Computed values

With PBE, we obtain for hexagonal Be [#194] a DOS within ~0.2 eV of E_F of 0.061 states/eV per atom, a polarization-averaged intraband plasma energy of 5.699 eV, an in-plane Drude plasma frequency of 6.098 eV, a c-axis unscreened plasma energy of 4.801 eV, a direction-averaged ρλ of 19.19 10⁻¹⁶ Ω m² and a (ρλ)_ab of 17.17 10⁻¹⁶ Ω m².
With r2SCAN, we obtain for monoclinic Pt3NiSi4 [#6] a DOS within ~0.2 eV of E_F of 0.268 states/eV per atom.
Calculations on tetragonal Ga2AsBi [#115] (at 1 GPa) with optB86b-vdW yield a DOS within ~0.2 eV of E_F of 0.421 states/eV per atom and an avg. Fermi velocity v_F of 9.911 10⁵ m/s.
Calculations on orthorhombic WVO4 [#65] (under biaxial strain of +2% in the (001) plane, other dimensions fixed) with PBE yield a DOS within ~0.2 eV of E_F of 0.627 states/eV per atom, an energy difference ΔE with respect to the unstrained lattice of 15.29 meV atom⁻¹ and an avg. in-plane stress (+ = tension) of 10.93 GPa.
With r2SCAN, we obtain for PtIrSi [Pm] a DOS within ~0.2 eV of E_F of 0.545 states/eV per atom.
With PBEsol, we obtain for AlVGe2 [R3m] (remark: doubtful) a DOS within ~0.2 eV of E_F of 0.672 states/eV per atom.
Calculations on Nb6InSn [Pm-3] with PBE (remark: doubtful: the k-mesh, or the interpolation on it, may be too coarse) yield a DOS within ~0.2 eV of E_F of 1.551 states/eV per atom.
With LDA, we obtain for tetragonal AgAuSn [#139] a DOS within ~0.2 eV of E_F of 0.350 states/eV per atom.
With r2SCAN, we obtain for tetragonal PtNi3Ge4 [#123] a DOS within ~0.2 eV of E_F of 0.503 states/eV per atom.
With TPSS, we obtain for tetragonal ordered Ta0.5Nb0.5Ru3 [#123] a DOS within ~0.2 eV of E_F of 1.148 states/eV per atom.
Calculations on tetragonal KCu4O3 [#123] with PBEsol yield a DOS within ~0.2 eV of E_F of 0.698 states/eV per atom.
Calculations on HfCoNi2Si4 [Pm] (-0.8% uniaxial strain along [100]) with PBE yield a DOS within ~0.2 eV of E_F of 0.514 states/eV per atom, an energy difference ΔE with respect to the unstrained lattice of 0.481 meV atom⁻¹ and a σ (uniaxial, tension positive) of -1.279 GPa.
With LDA, we obtain for trigonal YI [#164] a DOS within ~0.2 eV of E_F of 1.448 states/eV per atom and an avg. Fermi velocity v_F of 2.028 10⁵ m/s.
With optB88-vdW, we obtain for trigonal WVSeTe3 [#156] (+2.4% isotropic strain within the (0001) plane) a DOS within ~0.2 eV of E_F of 0.154 states/eV per atom, a spin polarization near the Fermi level of -47.08 % and a maximum local spin moment of 1.034 Bohr magnetons.
Calculations on NiCuAl [I4mm] (+2% biaxial strain in the (100) plane, other dimensions held) with RPBE yield a DOS within ~0.2 eV of E_F of 0.462 states/eV per atom and an avg. Fermi velocity v_F of 6.324 10⁵ m/s.
Calculations on trigonal TiBiI [#156] (at 1 GPa) with LDA yield a DOS within ~0.2 eV of E_F of 1.191 states/eV per atom and an avg. Fermi velocity v_F of 1.724 10⁵ m/s.